| formula | symmetry | system | method | remark | result |
|---|---|---|---|---|---|
| ZrTe2 | - | sheet, +0.75% biaxial strain in its plane | rSCAN | - | E_vac − E_F 5.0 eV |
| Ba2AlPSe6 | P4/mmm | - | PBE | - | DOS near E_F (about ±0.2 eV) 0.618 states/eV per atom |
| Ga5P2As2Sb | R3m | under biaxial strain of -2.4% in the (10-10) plane | PBE | - | strain perpendicular to the (10-10) plane 1.527 % |
| PtSnS4 | - | atomically thin sheet | PBE | - | electron affinity (EA) 4.9 eV |
| W2SSe3 | P3m1 | - | GW (G0W0 from LDA) | doubtful | computed minimum direct energy gap 1.731 eV |
| LaSn2TaO6 | C2/m | - | MACE-MPA-0 (machine-learned potential) | - | volume per atom 16 Å³/atom |
| InGaSeTe | R3m | under biaxial strain of -2% in the (0001) plane | PBE+D3(BJ) | without LO-TO splitting | highest optical phonon frequency at Γ 254 cm-1 |
| Ga2InN3 | P-3m1 | - | LDA | - | volumetric mass density 8.036 g/cc; ⟨d_NN⟩ 2.154 angstrom; unit cell dimension a 3.062 angstrom; c-axis length 15.08 angstrom; mean Ga-site bond distance (CN = 6) 2.129 angstrom |